First-principles data

At the r2SCAN level, potassium bromosodalite (K₄Al₃Si₃O₁₂Br) shows an E_form of -2.9 eV atom⁻¹.
According to r2SCAN, TmAg4Al [P63mc] has an E_form of -0.2 eV atom⁻¹.
According to HSE06, double perovskite Ca₂AlTaO₆ has an E_form of -3.2 eV atom⁻¹.
At the r2SCAN level, La₃AlO [Pm3̄m] shows an E_form of -1.5 eV atom⁻¹.
At the HSE06 level, Rb₂PbO₃ [Cmc2₁] shows an E_form of -1.1 eV atom⁻¹.
According to r2SCAN, Ag₃Sb [I4̄3m] has an E_form of 0.1 eV atom⁻¹. As measured, Ag3Sb (phase not stated) has a formation enthalpy of -23 kJ/mol, or -0.0596 eV/atom (298 K).
According to r2SCAN, K3MnSbCO3 [P21] has an E_form of -1.4 eV atom⁻¹.
At the PBE level, Cs2NaYH6 [Fm-3m] shows an E_form of -0.3 eV atom⁻¹.